Simulation summary

mono-Cl-terminated Si(100)-(2×1) (one Cl bonded to each dimer atom), etch step (*Si)GeCl3 + Cl(g) → *Si• + GeCl4(g) (Cl• breaking the last Ge-Si back bond, from the Ge side; once the site has reacted with 2 Cl2; Ge in place of the reacting Si atom), cell area 1.18 nm² / HSE06-D3(BJ)//r²SCAN+rVV10 (remark: not checked against measurements; includes the strain of a crowded layer; without the halogen atom's spin-orbit coupling) / adsorption energy of the unreacted molecule (negative = exothermic) -0.31 eV / reaction energy ΔE = E(separated products) − E(separated reactants) -3.53 eV